First-principles data

compound & symmetry & case & method & remark & result \\
\hline
WS$_{2}$ monolayer on a polar CuInP$_{2}$Se$_{6}$ monolayer & - & 2×2 on 1×1 supercell, polar layer strained to match, on reversing its polarization from pointing away from WS$_{2}$ to pointing toward it & HSE06-D3(BJ) on r²SCAN+rVV10 geometries & not checked against measurements; probably too large, from the D3 term & change in total energy per unit area -3.70 meV/Å² \\
the gas-phase dissociative ionization e⁻ + AlMe2(OtBu) → AlMe2⁺ + OtBu + 2 e⁻ & - & - & B2GP-PLYP-D3(BJ)//ωB97X-D3(BJ) & not checked against measurements & E$_{th}$ (thermochemical, 0 K) 11.23 eV \\
ligand-exchange pathway from Al(CH$_{3}$)$_{2}$Cl + SiH$_{2}$Cl$_{2}$ to AlH(CH$_{3}$)Cl + SiHCl$_{2}$CH$_{3}$ in the gas phase & - & - & transition-state theory with Eckart tunneling on PBE0-D3(BJ)//ωB97X-D3(BJ) & not checked against measurements & log10 rate constant (cm3 molecule-1 s-1, 100 °C, high-P limit) -25.2; log10 rate constant (cm3 molecule-1 s-1, 200 °C, high-P limit) -23.2; log10 rate constant (cm3 molecule-1 s-1, 300 °C, high-P limit) -21.9; log10 rate constant (cm3 molecule-1 s-1, 400 °C, high-P limit) -21.0 \\
gas-phase electron-impact dissociative ionization GeH$_{2}$(NH$_{3}$) + e⁻ → NH$_{3}$⁺ + GeH$_{2}$ + 2e⁻ & - & - & PBE0-D3(BJ)//ωB97X-D3(BJ) & not checked against measurements & E$_{th}$ (thermochemical, 0 K) 10.99 eV \\
the aqueous cleavage of the Sn-N bond of Sn(OH)3-NHSn(OH)3 (a cluster model of the oxidised surface of a nitride of Sn) by HF2⁻ & - & 3 further explicit waters, etchant at 1 mol/L, a path on which the metal first binds the new group & LC-ωPBE-D3(BJ)/SMD//B3LYP-D4 & this method missed its lab check; the metal has fewer neighbors than in many solids, so may react far more easily than its film; the metal may hold too few waters; ωB97M-V's barriers on metals are below measured ones; forms with a further bridge, which can be much lower, were left out & free energy of activation ΔG$_{act}$ (25 °C, max. rise from reactants or any prior minimum) 60.6 kJ/mol; log10 of the Eyring rate constant per bond (s⁻¹) at 25 °C and 1 M etchant 2.2 \\
the reaction CCHCHCHC* + O* → CCHCCHC* + OH* on Co(0001) & - & - & RPBE//rev-vdW-DF2 & - & activation energy E$_{a}$ (reference: reactants adsorbed separately) 2.23 eV \\
Si-I & - & selenium at a substitutional site adjacent to antimony at a substitutional site, N↑ − N↓ equivalent to 0 μB at q = +1 and 1 μB at q = 0 & HISS & it has rearranged away from the named sites; from an extrapolated curve; such barriers missed their lab check, and real ones can be far lower & classical barrier to electron trapping by the defect in charge state +1, from configuration-coordinate curves 0.03 eV \\
GaAs & F$\bar{4}$3m, cubic & (111) ISF, 2% biaxial compressive strain in the plane & HSE06 on r²SCAN geometries & not checked against measurements & fault energy per unit area 33.4 mJ/m² \\
WC & P$\bar{6}$m2, hexagonal & random substitution of carbon by oxygen, C-site fraction 24%, overall site fraction 11.8/100 & LDA on PBEsol geometries & - & Fermi-level DOS per atom 0.35 states/(eV atom) \\
ZrNiSb & Pnma, orthorhombic & after r2SCAN structural relaxation, unit cell with b < a < c & LAK & - & Sharvin conductance per unit area through the (001) plane 0.281 ×10¹⁵ S/m²; Sharvin conductance per unit area through the (100) plane 0.431 ×10¹⁵ S/m²; Sharvin conductance per unit area through the (010) plane 0.332 ×10¹⁵ S/m²; Sharvin conductance per unit area through the (110) plane 0.348 ×10¹⁵ S/m²; Sharvin conductance per unit area through the (101) plane 0.386 ×10¹⁵ S/m²; Sharvin conductance per unit area through the (011) plane 0.323 ×10¹⁵ S/m² \\
CH$_{3}$CHCH* dissociation to CH$_{3}$CCH* + H* on the (110) face of the γ phase of TiAl, Al-terminated & - & - & r²SCAN+rVV10//rev-vdW-DF2 & the same calculation in rev-vdW-DF2 missed its lab check; the saddle is mainly another motion than the bond's breaking; the slab's lower magnetic state isn't used & intrinsic activation energy of the surface step, from the adsorbed reactant 0.52 eV \\
4H-SiC & - & carbon vacancy defect adjacent to phosphorus substituting for silicon, 4H polytype, charge +2, spin 1/2, on the quasi-cubic site of C and the quasi-cubic site of Si, about C3v symmetry & PBEsol on HSE06 geometries & - & net unpaired spin on all carbon atoms combined 0.33 electrons; net unpaired spin on all phosphorus atoms combined 0.31 electrons; net unpaired spin on all silicon atoms combined 0.36 electrons \\